compound  space group  case  method  remark  result  experimental value
BaSb  P63/mmc, No. 194  -  r²SCAN  -  crystallographic density D_x 4.875 g cm⁻³; mean nearest-neighbor separation 3.577 Å; unit cell dimension a 4.631 Å; c-axis lattice parameter 9.504 Å; smallest separation between any barium atom and another atom 3.577 Å  -
NbInF3  Pm-3m, No. 221  -  r²SCAN  doubtful: a missing or small moment may come from starting with too little spin, or none  crystallographic density D_x 5.555 g cm⁻³; mean nearest-neighbor separation 2.324 Å; unit cell dimension a 4.293 Å; ⟨d⟩ from the Nb site to its 6 NNs 2.147 Å  -
CsRbCd2SbP  P-3m1, No. 164  -  GGA-PBEsol  -  crystallographic density D_x 4.785 g cm⁻³; mean nearest-neighbor separation 3.051 Å; unit cell dimension a 4.635 Å; c-axis lattice parameter 22.23 Å; ⟨d⟩ from the Cd site to its 3 NNs 2.677 Å  -
Mn3ZnC2  P63/mmc, No. 194  spins alternating (11-20) planes  GGA-PBEsol  -  crystallographic density D_x 7.151 g cm⁻³; mean nearest-neighbor separation 2.035 Å  -
KHF2  R-3m, No. 166  -  GGA-PBEsol  -  crystallographic density D_x 1.918 g cm⁻³; mean nearest-neighbor separation 1.520 Å; unit cell dimension a 4.035 Å; c-axis lattice parameter 14.38 Å; ⟨d⟩ from the K site to its 6 NNs 2.645 Å  KHF2 (α, I4/mcm): density = 2.37 g/cm³ (relative density)
MgSn2As2  Cmc21, No. 36  -  GGA-PBEsol  -  crystallographic density D_x 5.648 g cm⁻³; mean nearest-neighbor separation 2.768 Å; unit cell dimension a 4.387 Å; b-axis lattice constant 16.23 Å; c-axis lattice parameter 6.798 Å; mean first-shell distance at the As site 2.917 Å  -
La6Pt2Au  P-31m  -  GGA-PBEsol  -  crystallographic density D_x 7.830 g cm⁻³; mean nearest-neighbor separation 2.912 Å; unit cell dimension a 7.092 Å; c-axis lattice parameter 6.917 Å; ⟨d⟩ from the La site to its 3 NNs 2.942 Å  -
Ni2AuAl  F-43m, No. 216  -  r²SCAN  -  crystallographic density D_x 10.96 g cm⁻³; mean nearest-neighbor separation 2.561 Å; unit cell dimension a 5.913 Å; ⟨d⟩ from the Al site to its 8 NNs 2.561 Å  -
Cs3NaNb4O12  Im-3m, No. 229  -  HSE  -  crystallographic density D_x 6.128 g cm⁻³; mean nearest-neighbor separation 2.195 Å; unit cell dimension a 8.113 Å; ⟨d⟩ from the Cs site to its 12 NNs 2.882 Å  -
CsCl-type YAs  Pm-3m, No. 221  -  r²SCAN  -  crystallographic density D_x 5.966 g cm⁻³; mean nearest-neighbor separation 3.094 Å; unit cell dimension a 3.573 Å; ⟨d⟩ from the As site to its 8 NNs 3.094 Å  YAs (phase not stated): density = 5.59 g/cm³ (cubic)
Ni7PdAl4  Pm, No. 6  -  r²SCAN  -  crystallographic density D_x 7.425 g cm⁻³; mean nearest-neighbor separation 2.407 Å; unit cell dimension a 5.018 Å; b-axis lattice constant 3.772 Å; c-axis lattice parameter 7.388 Å; conventional unit-cell parameter β 90.50 degrees  -
ScAgIn2  Fm-3m, No. 225  -  GGA-PBEsol  -  crystallographic density D_x 7.745 g cm⁻³; mean nearest-neighbor separation 2.986 Å; unit cell dimension a 6.896 Å; ⟨d⟩ from the In site to its 8 NNs 2.986 Å  -
Ga7As4Sb3  R3  -  r²SCAN  -  crystallographic density D_x 5.425 g cm⁻³; mean nearest-neighbor separation 2.500 Å; unit cell dimension a 10.97 Å; c-axis lattice parameter 10.16 Å; ⟨d⟩ from the Ga site to its 4 NNs 2.542 Å  -
Al2STe2  Imm2, No. 44  -  r²SCAN  -  crystallographic density D_x 3.827 g cm⁻³; mean nearest-neighbor separation 2.378 Å; unit cell dimension a 4.144 Å; b-axis lattice constant 12.06 Å; c-axis lattice parameter 5.924 Å; mean first-shell distance at the Al site 2.197 Å  -
Hf5TaNbC3  P3m1, No. 156  -  r²SCAN  -  crystallographic density D_x 12.24 g cm⁻³; mean nearest-neighbor separation 2.352 Å; unit cell dimension a 3.211 Å; c-axis lattice parameter 18.26 Å; ⟨d⟩ from the Nb site to its 6 NNs 3.004 Å  -
Ca5Cd4Sn  P4/mmm, No. 123  -  r²SCAN  -  crystallographic density D_x 4.595 g cm⁻³; mean nearest-neighbor separation 3.296 Å; ⟨d⟩ from the Cd site to its 14 NNs 3.519 Å  -
TiFe2Ga5  I4/mmm, No. 139  -  r²SCAN  -  crystallographic density D_x 7.462 g cm⁻³; mean nearest-neighbor separation 2.630 Å; unit cell dimension a 3.787 Å; c-axis lattice parameter 15.77 Å; ⟨d⟩ from the Fe site to its 12 NNs 2.644 Å  -
SnTiPt2Se8  P2/m  -  r²SCAN+rVV10  -  crystallographic density D_x 7.043 g cm⁻³; mean nearest-neighbor separation 2.543 Å; unit cell dimension a 6.376 Å; b-axis lattice constant 3.700 Å; c-axis lattice parameter 11.88 Å; conventional unit-cell parameter β 91.05 degrees  -
Sc2S2Se  R-3m, No. 166  -  HSE06+D3  -  crystallographic density D_x 3.396 g cm⁻³; mean nearest-neighbor separation 2.546 Å; unit cell dimension a 3.779 Å; c-axis lattice parameter 27.64 Å; ⟨d⟩ from the Sc site to its 6 NNs 2.655 Å  -
TaWMo2Si2Ge6  Imm2, No. 44  -  r²SCAN  -  crystallographic density D_x 9.732 g cm⁻³; mean nearest-neighbor separation 2.668 Å; unit cell dimension a 4.679 Å; b-axis lattice constant 9.355 Å; c-axis lattice parameter 8.176 Å; ⟨d⟩ from the Ta site to its 10 NNs 2.710 Å  -
Mn5Pt3  P4/mmm, No. 123  -  GGA-PBEsol  doubtful  crystallographic density D_x 13.23 g cm⁻³; mean nearest-neighbor separation 2.636 Å; unit cell dimension a 5.441 Å; c-axis lattice parameter 3.645 Å; ⟨d⟩ from the Mn site to its 12 NNs 2.670 Å  -
Al2CoSn  P63/mmc, No. 194  -  GGA-PBEsol  -  crystallographic density D_x 6.088 g cm⁻³; mean nearest-neighbor separation 2.427 Å; unit cell dimension a 4.422 Å; c-axis lattice parameter 7.462 Å; ⟨d⟩ from the Al site to its 11 NNs 2.787 Å  -
Ag2Ge3  P63/mmc, No. 194  -  GGA-PBEsol  -  crystallographic density D_x 7.379 g cm⁻³; mean nearest-neighbor separation 2.681 Å; unit cell dimension a 4.139 Å; c-axis lattice parameter 13.15 Å; ⟨d⟩ from the Ag site to its 8 NNs 2.705 Å  -
TiWRuCo3  R3m, No. 160  -  GGA-PBEsol  -  crystallographic density D_x 11.37 g cm⁻³; mean nearest-neighbor separation 2.468 Å; unit cell dimension a 4.664 Å; c-axis lattice parameter 11.86 Å; ⟨d⟩ from the W site to its 16 NNs 2.801 Å  -